[PW91] hexagonal In (P63/mmc, hexagonal), started as P63/mmc (remark: doubtful): DOS within ~0.2 eV of E_F = 0.456 states/eV per atom, average electron speed at the Fermi level = 10.30 10⁵ m/s
[GGA-PBEsol] tetragonal BiO2 (P42/mnm, tetragonal), +3.6% uniaxial strain along [001]: DOS within ~0.2 eV of E_F = 0.366 states/eV per atom, energy difference ΔE with respect to the unstrained lattice = 9.545 meV atom⁻¹, uniaxial stress (tension positive) = 5.718 GPa